First-principles data

- PbTeO3 [#11]: r²SCAN+rVV10 frequency of the softest optical mode at the Brillouin-zone center 38 1/cm, highest Γ-point phonon frequency including LO–TO splitting 747 1/cm